gaseous SiF3I, name: trifluoroiodosilane | ωB97X-D3(BJ) | ZPVE: 0.284 eV | min. harmonic vib. freq.: 178 1/cm | maximum harmonic vibrational wavenumber: 994 1/cm
gaseous [(AlI3)2]⁻, doublet, rearranged, anion of: aluminium triiodide dimer | ωB97X-D3(BJ) | ZPVE: 0.174 eV | min. harmonic vib. freq.: 16 1/cm | maximum harmonic vibrational wavenumber: 410 1/cm
gaseous ZnCl2(NCMe)⁺, doublet, cation of: (acetonitrile)dichlorozinc | ωB97X-D3(BJ) | ZPVE: 1.346 eV
gaseous ReOF, name: fluorooxorhenium | ωB97X-D3(BJ) | ZPVE: 0.122 eV
gaseous SiHMeCl⁻, singlet, anion of: chlorohydrido(methyl)silicon | ωB97X-D3(BJ) | ZPVE: 1.220 eV | min. harmonic vib. freq.: 176 1/cm | maximum harmonic vibrational wavenumber: 3105 1/cm
gaseous AlMe(NHtBu), name: (tert-butylamido)(methyl)aluminium | ωB97X-D3(BJ) | ZPVE: 4.741 eV
gaseous ZnEt(OEt), name: ethoxo(ethyl)zinc | ωB97X-D3(BJ) | ZPVE: 3.678 eV
gaseous [(NbF5)2]⁻, doublet, anion of: niobium pentafluoride dimer | ωB97X-D3(BJ) | ZPVE: 0.613 eV